{"compound": "[Hf(HPO4)(H2PO4)(OH)(H2O)3] dissolved in water", "system": "pentagonal bipyramidal, singlet, ligand bound by 3 phosphoryl O, protonated at phosphoryl O ×3; ligand, in any protonation state: phosphate", "method": "ωB97M-V/SMD//B3LYP-D4 with no outer waters", "lowest Wiberg bond order from Hf to the ligand's phosphoryl O": 0.50, "highest Wiberg bond order from Hf to the ligand's phosphoryl O": 0.55, "Wiberg bond order from Hf to hydroxide": 0.98, "lowest Wiberg bond order from Hf to water": 0.32, "highest Wiberg bond order from Hf to water": 0.37}